Task: estimate the hybrid DFT (HSE06) result for CsLuO2 (P63/mmc).
Answer: calculated band gap Eg 4.03 eV

Q: What does r2SCAN+rVV10 give for the yttrium gallium iodide YGaI (No. 166)?
A: The magnetization M is 0.00 Bohr magnetons per atom.

Q: What does hybrid DFT (HSE06) give for garnet-type Na3Li3Sc2F12?
A: The calculated smallest direct band-gap energy Eg,dir is 9.51 eV.

Q: What does HSE06+D3 give for CsGe2Br5 (No. 8)?
A: The calculated band gap Eg is 1.99 eV.